DFT results

ωB97X-D3(BJ) predicts that gaseous Co(CO)(NO)(NCMe)⁺ (doublet, cation of: (acetonitrile)(carbonyl)(nitrosyl)cobalt) has a Hirshfeld spin population on the nitrosyl ligand of -0.86 and a Hirshfeld spin population on the acetonitrile ligand of 0.03.